First-principles data

Compound	Case	Theory	Remark	Electron-impact TICS at 70 eV [Å²]	Electron-impact TICS at 100 eV [Å²]	Electron-impact TICS at 200 eV [Å²]	Electron-impact TICS at 500 eV [Å²]	Electron-impact TICS at 1000 eV [Å²]
gaseous MoCl2I	name: dichloroiodomolybdenum	binary-encounter-Bethe (BEB) theory on Hartree-Fock orbitals with an ωB97M-V threshold	not checked against measurements; Hartree-Fock's electronic state may differ from DFT's	14.9	14.2	10.9	6.28	3.77